[PET-OMat-S (machine-learned potential)] molybdenum diboride [P6₃/mmc, hexagonal], Va_{B}[0] (site 3 of 3), in the boron-rich limit, using a cell of 48 atoms: E_f = 0.91 eV
[MACE-MPA-0 (machine-learned potential)] RhTe2 [Pa-3], (001) surface, 6.4 Å film: surface energy per unit area = 0.45 J/m2
[GGA-PBEsol] purple plague (AuAl₂), (111)-oriented surface, 13.9 Å thin film: near-Fermi-level density of states (DOS, window half-width ≈ 0.2 eV) = 0.433 states/eV per atom
[HSE06@PBE] ordered Mg₀.₅Zn₀.₅Se, (11-20) slab, thickness ≈ 8 Å, O substituted for the outermost Se: calculated minimum direct band gap = 3.232 eV
[PBE+D3(BJ)] WTaS₃Se [P3m1, trigonal], As_{Se}, 1-in-4 replacement: substitution energy E_sub = 1.62 eV
[SCAN] Ga₂AlSb₃ [I-4m2, tetragonal], Zn_{Ga}, -1% biaxial strain in the (001) plane, 1/10 doping (remark: doubtful: it includes the strain energy of another functional's geometry): substitution energy E_sub = 0.36 eV
[r²SCAN] 3R-MoSSe, nanosheet, 2-layer slab (remark: doubtful): E_vac − E_CBM = 3.68 eV
[LDA] Cu2Sb-type manganese aluminum germanide, (001)-oriented surface, 17.5 Å thin film (remark: doubtful: it includes the strain energy of another functional's geometry): surface energy per unit area = 1.67 J/m2
[GGA-PBE] MnP-type nickel monosilicide [Pnma, orthorhombic], (100)-oriented surface, 5.2 Å thin film: mean nearest-neighbour (NN) spacing = 2.288 Å, geometric slab thickness excluding atomic radii = 4.243 Å, minimum interatomic distance = 2.275 Å
[PBE+D3] wurtzite ZnS [P63mc], (10-10) surface, 16.4 Å film: E_vac − E_CBM = 3.63 eV; vs measured: ZnS (phase not stated): electron affinity = 3.8 eV
[LDA] vacancy-ordered double perovskite cesium hexachlorostannate, (111)-oriented surface, 18.6 Å thin film: ionization energy = 6.84 eV
[LDA] CaF2-type cobalt disilicide, Si_{Co}[0], in the silicon-rich limit, using a cell of 24 atoms: E_f = 0.86 eV